Calculated properties

At the HSE06 hybrid DFT level, InGaS₂Se [Cm] shows a cell volume per atom of 25.6 Å³ per atom.